MgSn3O4 [I4mm, #107], atomically thin sheet, number of layers: 1 / HSEsol (remark: doubtful) / electron affinity (EA) 2.20 eV
NiCu5In2 [P4/mmm, #123] / HSEsol / DOS within ~0.4 eV of EF 0.281 states/eV per atom